With DFT-r2SCAN, we obtain for Pt_{Ga} in alpha-Ga2O3 (substituted fraction x = 1/16) an a of 5.013 Å, a lattice constant c of 13.51 Å, an avg. dopant–NN distance (6 neighbors) of 2.109 Å and a ΔV/V (per-atom volumes) of 1.645 %.

Calculations on Te_{Sb} in ordered In0.25Al0.75As0.5Sb0.5 (space group #115) (substituted fraction x = 1/8) with DFT-r2SCAN yield an a of 4.280 Å, a lattice constant c of 12.06 Å, an avg. dopant–NN distance (4 neighbors) of 2.749 Å and a ΔV/V (per-atom volumes) of 0.627 %.

With DFT-r2SCAN, we obtain for indium gallium phosphide (In2GaP3) (space group #115) an a of 4.061 Å and a lattice constant c of 17.35 Å.

Calculations on N substituting for S (site 5 of 5) in Cd8S5Te3 (space group Cm) (1 in 10) with DFT-r2SCAN yield an a of 28.65 Å, a b-axis lattice constant of 4.225 Å, a lattice constant c of 7.411 Å, an avg. dopant–NN distance (4 neighbors) of 2.191 Å and a ΔV/V (per-atom volumes) of -3.043 %.

With DFT-r2SCAN, we obtain for Sn_{Sb} in Y3Sb2S (space group #164) (substituted fraction x = 1/8) an a of 4.246 Å, a lattice constant c of 10.36 Å, an avg. dopant–NN distance (6 neighbors) of 3.025 Å and a ΔV/V (per-atom volumes) of 0.408 %.

With DFT-r2SCAN, we obtain for C_{S} in hawleyite (CdS) (substituted fraction x = 1/16) an a of 5.845 Å, an avg. dopant–NN distance (4 neighbors) of 2.271 Å and a ΔV/V (per-atom volumes) of -2.124 %.

With r2SCAN+rVV10, we obtain for Fe_{Mo} (site 1 of 3) in ordered W0.25Mo0.75S1.5Te0.5 (space group #6) (substituted fraction x = 1/6) an a of 5.634 Å, a b-axis lattice constant of 3.254 Å, a lattice constant c of 13.09 Å, an avg. dopant–NN distance (6 neighbors) of 2.458 Å and a ΔV/V (per-atom volumes) of -0.428 %.

With DFT-PBEsol, we obtain for Cu2Cr3SbS8 (space group R-3m) an a of 6.903 Å and a lattice constant c of 17.58 Å.

With DFT-r2SCAN, we obtain for N_{O} (site 2 of 6) in ordered Mg0.5Zn0.5O (space group #6) (substituted fraction x = 1/16) an a of 5.124 Å, a b-axis lattice constant of 6.549 Å, a lattice constant c of 5.674 Å, an avg. dopant–NN distance (4 neighbors) of 2.027 Å and a ΔV/V (per-atom volumes) of 0.656 %.

With DFT-r2SCAN, we obtain for P substituting for O in α-PbO2 (space group Pbcn) (1 in 16) an a of 4.969 Å, a b-axis lattice constant of 6.325 Å, a lattice constant c of 5.706 Å, an avg. dopant–NN distance (3 neighbors) of 2.242 Å and a ΔV/V (per-atom volumes) of 8.817 %.

With DFT-r2SCAN, we obtain for As_{Se} (site 1 of 3) in Zn7S4Se3 (space group #160) (substituted fraction x = 1/9) an a of 3.879 Å, a lattice constant c of 67.28 Å, an avg. dopant–NN distance (4 neighbors) of 2.387 Å and a ΔV/V (per-atom volumes) of -0.118 %.

Calculations on Mn substituting for Cr in CrPt6In (space group P4/mmm) (1 in 4) with DFT-r2SCAN yield an a of 3.958 Å, a lattice constant c of 7.920 Å, an avg. dopant–NN distance (12 neighbors) of 2.772 Å and a ΔV/V (per-atom volumes) of 0.101 %.

Calculations on Al substituting for Ge (site 2 of 2) in Y2Ge (space group P31m) (1 in 9) with DFT-r2SCAN yield an a of 7.962 Å, a lattice constant c of 4.256 Å, an avg. dopant–NN distance (9 neighbors) of 3.180 Å and a ΔV/V (per-atom volumes) of 0.791 %.

Calculations on ordered Sr0.5Ca0.5PbTe2 (space group #10) with DFT-r2SCAN yield an a of 8.020 Å, a b-axis lattice constant of 4.630 Å and a lattice constant c of 8.051 Å.

Calculations on Fe2IrRh6 intermetallic (space group #12) with DFT-PBEsol yield an a of 13.76 Å, a b-axis lattice constant of 2.673 Å, a lattice constant c of 7.135 Å, a density of 12.91 g/cm³, a mean nearest-neighbour (NN) spacing of 2.609 Å and a β angle of the conventional unit cell of 115.5 degrees.

With DFT-r2SCAN, we obtain for strontium vanadium nitride (Sr3VN3) (space group #63) an a of 8.889 Å, a b-axis lattice constant of 10.87 Å and a lattice constant c of 5.413 Å.

With r2SCAN+D3(BJ), we obtain for ordered WS0.5Te1.5 (space group #6) an a of 6.138 Å, a b-axis lattice constant of 3.407 Å, a lattice constant c of 14.21 Å, a density of 8.768 g/cm³, a mean nearest-neighbour (NN) spacing of 2.608 Å and a β angle of the conventional unit cell of 94.12 degrees.

Calculations on IrCo4Al5 (space group P4/mmm) with DFT-r2SCAN yield an a of 2.870 Å, a lattice constant c of 14.25 Å, a density of 7.964 g/cm³, a mean nearest-neighbour (NN) spacing of 2.469 Å and a minimum interatomic distance of 2.455 Å.

Calculations on As substituting for Sn in ilmenite-type ZnSnO3 (space group R-3) (1 in 8) with DFT-r2SCAN yield an a of 5.284 Å, a lattice constant c of 14.08 Å, an avg. dopant–NN distance (6 neighbors) of 1.895 Å and a ΔV/V (per-atom volumes) of -0.422 %.

Calculations on Si_{Ge} in lanthanum tantalum germanide (LaTaGe) (space group #129) (substituted fraction x = 1/8) with DFT-r2SCAN yield an a of 4.076 Å, a lattice constant c of 8.444 Å, an avg. dopant–NN distance (8 neighbors) of 2.893 Å and a ΔV/V (per-atom volumes) of -0.158 %.

With DFT-r2SCAN, we obtain for Pd_{Si} in β-MoSi2 (substituted fraction x = 1/18) an a of 4.644 Å, a lattice constant c of 6.507 Å, an avg. dopant–NN distance (10 neighbors) of 2.634 Å and a ΔV/V (per-atom volumes) of 1.512 %.

Calculations on SrMg2Rh2 intermetallic (space group #127) with DFT-r2SCAN yield an a of 7.797 Å and a lattice constant c of 3.099 Å.

With DFT-r2SCAN, we obtain for Mg3ZnSi2O8 (space group P-3m1) an a of 5.930 Å and a lattice constant c of 4.780 Å.

Calculations on Sr substituting for Cs in Cs2KNiF6 (space group Fm-3m) (1 in 8) with DFT-r2SCAN yield an a of 8.908 Å and a ΔV/V (per-atom volumes) of -0.268 %.